Simulation summary

crystal	symmetry	method	average Bader volume of Sr [Å3]	average Bader volume of La [Å3]	average Bader volume of Au [Å3]	average Bader volume of Sn [Å3]
SrLaAuSn	F-43m	r2SCAN meta-GGA	19.6	25.0	34.5	40.4